First-principles data

Task: estimate the GGA-PBEsol result for anatase-type ZrO2.
Answer: structural energy difference relative to the Pbcn form -1.65 meV/atom

Q: What does RPA@r2SCAN give for anatase-type SnO2?
A: The structural energy difference relative to the Pbcn form is 84.57 meV/atom.